Computed values

Zn4CdTe5 (R3m), (11-20) surface, 8.7 Å thin film by DFT (LDA) -> electron affinity 3.50 eV